Calculations on In2GaBNP3 in P1 with PBEsol yield a Hill shear modulus of 54.14 GPa, an E_Hill of 138.1 GPa, a highest zone-center phonon frequency of the computed cell of 860.3 cm-1, a mixing enthalpy with respect to Cm Ga3BNP3 and Cm In3BNP3 of -5.421 meV/atom, a Poisson's ratio (Voigt–Reuss–Hill average) of 0.275 and a vL (polycrystal) of 5.908 km s⁻¹.
With HSE06, we obtain for the CaAg2SnS4(100) surface in I-42m (film 15.3 angstroms in thickness) an average distance from each atom to its closest neighbor of 2.454 Å, a slab thickness between the outermost nuclei of 15.04 Å and a minimum interatomic distance of 2.370 Å.
With r²SCAN, we obtain for Y substituting for Ti in L12 TiPt3 in Pm-3m (1 in 8) (remark: doubtful) a substitution energy of -0.78 eV.
Calculations on HfCoGe in Pnma with PBEsol yield a mean atomic volume of 14.7 Å3/atom.
With HSE06, we obtain for cubic double perovskite Sr2AlTaO6 a theoretical largest spacing between adjacent energy levels near the Fermi level of 5.194 eV and a theoretical HOMO-LUMO gap of 5.194 eV.
Calculations on a neutral Sb-on-Al antisite (next to 4 Sb) in Al5PSb4 in I-4 (40-atom supercell, referenced to the pure elements) with AM05 (remark: doubtful: it includes the strain energy of another functional's geometry) yield a defect formation enthalpy ΔHf of 1.72 eV.
Calculations on the Cd4ZnSeTe4(010) surface in Cm (film 8.9 angstroms in thickness) with r²SCAN yield a surface energy per unit area of 0.27 J/m2.
Calculations on the Zn5S3Se2(100) surface in Imm2 (film 7.7 angstroms in thickness) with r²SCAN yield an EA of 3.41 eV.
Calculations on a N dopant on an O site in a sheet of Pb2CdO2I2 (1 out of 10) with r²SCAN yield a total spin magnetic moment of the cell of 1 μB and a maximum local spin moment of 0.571 μB.
With LDA, we obtain for neutral interstitial Li in beta-CaB2H8 in P4_2/m (44-atom supercell, referenced to the pure elements) (remark: doubtful: it includes the strain energy of another functional's geometry) a defect formation enthalpy ΔHf of 0.48 eV.
With PBEsol, we obtain for the TiV5(100) surface in Cmmm (film 10.8 angstroms in thickness) an electronic DOS in a window of about ±0.2 eV centered on the Fermi energy of 1.657 states/eV per atom.
With PBEsol, we obtain for a Zn dopant on an Al site (12-fold site) in NpAl4 in C2/c (1 out of 24) (remark: not the ground state) an electronic DOS in a window of about ±0.4 eV centered on the Fermi energy of 1.481 states/eV per atom, a spin polarization near the Fermi level of 68.70 %, a total spin magnetic moment of the cell of 24.54 μB and a maximum local spin moment of 3.451 μB.
Calculations on a Pd dopant on a Si site in A15 Mo3Si in Pm-3n (1 out of 8) with r²SCAN+rVV10 yield an electronic DOS in a window of about ±0.4 eV centered on the Fermi energy of 0.458 states/eV per atom.
With M06-SX, we obtain for a Na dopant on a K site (site 3 of 3) in K3TaNb2O9 in Pm (1 out of 6) a theoretical largest spacing between adjacent energy levels near the Fermi level of 3.957 eV and a theoretical HOMO-LUMO gap of 3.957 eV.
With PET-MAD-S 1.6 (machine-learned potential), we obtain for a Sb dopant on a Sn site in Zr5Sn3 in P6_3/mcm (1 out of 12) a substitution energy of -0.53 eV.
With r²SCAN, we obtain for the neutral Ag vacancy (next to 6 Ag, 4 Au and 2 Pt) in PtAuAg2 in Pmm2 (32-atom supercell, referenced to the pure elements) a defect formation enthalpy ΔHf of 0.95 eV.
With LDA, we obtain for ZrCoGe in Pnma an electronic DOS in a window of about ±0.4 eV centered on the Fermi energy of 0.732 states/eV per atom.
Calculations on the neutral Cd vacancy in a sheet of CdI2 (36-atom supercell) with HISS yield a valence band maximum below the vacuum level of 7.17 eV.
With HSE06, we obtain for a neutral Mg interstitial in Mg14GaSn in Amm2 (32-atom cell) an electronic DOS in a window of about ±0.4 eV centered on the Fermi energy of 0.340 states/eV per atom.
With PBEsol, we obtain for a P dopant on a Se site (7-fold site) in Rb2SrSn2Se4 in C2/m (1 out of 12) a substitution energy of 2.11 eV.
Calculations on an Ag dopant on an Ir site (site 2 of 3) in Ir5Rh4Co in P4/mmm (20% Ag doping) with LDA yield an electronic DOS in a window of about ±0.4 eV centered on the Fermi energy of 1.220 states/eV per atom, a spin polarization near the Fermi level of -4.85 %, a total spin magnetic moment of the cell of 1.416 μB and a maximum local spin moment of 1.293 μB.
With N12-SX, we obtain for the (010) surface of Si in P21/m (7.7 Å film, hydrogen-capped) a theoretical minimum direct band gap of 2.883 eV. Experimentally, bulk Si (phase not stated) has a smallest direct gap of 3.4 eV (4 K).
Calculations on the Ta2NbWC2(11-20) surface in P3m1 (film 9.3 angstroms in thickness) with vdW-DF3-opt2 yield an electronic DOS in a window of about ±0.2 eV centered on the Fermi energy of 0.698 states/eV per atom.
With PBEsol, we obtain for a Tl dopant on an In site in inverse perovskite Sm3InN (1 out of 8) a unit-cell parameter a of 4.913 Å, an average nearest-neighbor distance at the 12-coordinate dopant site of 3.476 Å and a relative change in mean atomic volume of 0.022 %.